Computed values

Na2SiN2 (Ibam) / r2SCAN / low-frequency dielectric constant 10.2
Na3PO4 (C2) / r²SCAN+rVV10 / E_form -2.36 eV atom⁻¹; vs expt.: Na3PO4 (tetragonal, P-421c): formation enthalpy -1917 kJ/mol (298 K)
Au4SrNa (Imm2) / PBEsol / E_form -0.42 eV atom⁻¹
Cs2AgSnBr4Cl2 (I4/mmm) / r2SCAN / computed energy band gap 0.00 eV
ZnCd2K3Sb3 (Cmcm) / HSE06 / computed smallest direct gap 1.01 eV
GeTe2 (I-42d) / r²SCAN+rVV10 / D_calc 5.36 g/cc / atomisation energy per atom 3.04 eV atom⁻¹
Y7Ca2As6 (P-3m1) / r2SCAN / highest magnetic moment on any atom 0.07 Bohr magnetons / net magnetization 0.00 T / spin polarization ratio at the Fermi energy (absolute value) 0.0 % / energy gain of the FM state over the most stable alternative spin configuration -101 meV per magnetic atom
Zr2B2C (P63/mmc) / r2SCAN / E_form -1.00 eV atom⁻¹
Ag2KSbS4 (I-42m) / DD-r²SCANH with spin-orbit coupling / computed energy band gap 1.80 eV
NiO2 (Pnnm) / r2SCAN / D_calc 5.89 g/cc / atomisation energy per atom 4.24 eV atom⁻¹
NaB5C (P4mm) / r2SCAN / E_form -0.18 eV atom⁻¹
PtNa2Cl6 (P2_1/c) / r²SCAN, of the electrons alone, at long wavelengths / optical birefringence 0.014 / real part of the refractive index 1.894
ThAsPo (P4/nmm) / r²SCAN+rVV10 / D_calc 10.01 g/cc / atomisation energy per atom 5.01 eV atom⁻¹ / Fermi-level density of states 0.213 per eV per atom
TiSCl (Pmmn) / HSE06+D3 / magnetization M 0.00 μ_B/atom
Os3Th4 (I-43d) / PBEsol, quasi-harmonic to first order / direction-averaged linear CTE at 300 K from PBEsol 8.5 ×10⁻⁶ K⁻¹ / average α_L (PBEsol, 300–1000 K) 8.6 ×10⁻⁶ K⁻¹ / Grüneisen γ (PBEsol, 300 K) 1.72 / α_V B_T (300 K, PBEsol) 2.99 MPa/K
SnBrF3 (P4/mmm) / rev-vdW-DF2 / E_form -1.97 eV atom⁻¹
Pb2NaSbS4 (C2) / r²SCAN+rVV10 / E_form -0.71 eV atom⁻¹
HfSe2Cl2 (C2/m) / r²SCAN+rVV10 / low-frequency dielectric constant 8.2
Nb2CaBaO6 (Imm2) / r2SCAN / magnetization M 0.00 μ_B/atom
GaNaO2 (R-3m) / r2SCAN / E_form -2.02 eV atom⁻¹
δ-Al3Pd2 (P-3m1) / PBEsol / resistivity of a square wire of width 8 nm at 300 K 20.2 μΩ-cm
Cs3SbO3 (P2_13) / r2SCAN / D_calc 4.84 g/cc / ΔE vs. competing phases -102 meV per atom / atomisation energy per atom 3.52 eV atom⁻¹
Mo3O12B2 (Cm) / HSE06 / computed energy band gap 3.47 eV
TlSe (Fm-3m) / r2SCAN / E_form -0.33 eV atom⁻¹; vs expt.: TlSe (I4/mcm): formation enthalpy -61.3 kJ/mol (298 K)